First-principles data

r²SCAN+rVV10 gives the (100) surface of C22H34Co2N2O20 (P-1) (ending in O (out of CO) over half a plane of H, CO, O, half a plane of H, H, C (out of CO) and C) an out-of-plane displacement of outer oxygen atoms (positive away from the slab centre) of -0.79 Å.
HSE06 predicts that the (001) surface of KNaEuNbO5 (P4/nmm) (ending in half a plane of K over O, from the bulk band edges) has an electron affinity (EA) of 1.73 eV.
r²SCAN with HSE06 band edges predicts that Sr_Ag in AgIrS2O8 (C2/m) (growth conditions giving the lowest defect formation energy) (remark: further charges may be stable) has an E_f(q = +1, E_F = E_VBM) of -0.20 eV and an E_f(q = 0, E_F = E_VBM) of 2.28 eV.
r2SCAN gives the chromium–vacancy pair moving on the titanium sublattice in C54 titanium disilicide a migration barrier along [0 1 1] of 4.00 eV, a maximum E_saddle among steps that move the dopant of 3.50 eV and an E_m (3D, upper bound) of 4.59 eV.
r2SCAN gives InCo2U2(1 1 0) surface (P4/mbm) (terminated by 2 In over U and, on the other side, terminated by U over Co) a mean E_surf of 1.52 J m⁻² and an average isotropic surface stress (positive = tensile) of 2.1 N/m.
r²SCAN+rVV10 gives PdTa2Te6 (C2/m) a calculated monolayer energy gap of 0.00 eV.
r²SCAN with HSE06 band edges predicts that interstitial Tm in LaTmO3 (Pnma) (in the growth that favours it most) has a defect formation energy E^f for a mid-gap Fermi level of 2.03 eV.
HSE06 predicts that S_Si in GeSiS4 (I-4) has a transition level ε(−/2−) measured from the VBM of 2.39 eV and a transition level ε(−/2−) measured down from the CBM of 1.19 eV.